Simulation summary

When NaSbO2 (space group Pca21) is calculated with r2SCAN+rVV10, the mass density is 4.41 g/cm^3, the decomposition energy (negative if stable) is 21 meV per atom and the energy of cohesion is 4.04 eV atom⁻¹.
When triclinic potassium phosphide KP3 (space group P1) (non-spin-polarized) is calculated with DFT-r2SCAN, the mass density is 1.89 g/cm^3 and the energy of cohesion is 3.18 eV atom⁻¹.